Computed values

Calculations on Pt substituting for Au in Mg2Y3Au2AgIn (Cm) (1 in 6) with r2SCAN yield a lattice constant a of 7.677 Å, a lattice constant b of 13.15 Å, a lattice constant c of 4.045 Å, a mean distance from the doped site to its 9 nearest neighbours of 2.967 Å and a change in volume per atom of -0.627 %.

With LDA, we obtain for the (100) surface plane of CuPd7P2 (I4/mmm) (d_slab = 7.8 Å) a density of states within about 0.2 eV of the Fermi level of 0.523 states/eV per atom.

Calculations on CoRuMoTi3 (P4mm) with MS1 yield a density of states within about 0.4 eV of the Fermi level of 0.733 states/eV per atom.

With BEEF-vdW, we obtain for WMoCuYO8 (P1) a formation energy of -2.26 eV/atom.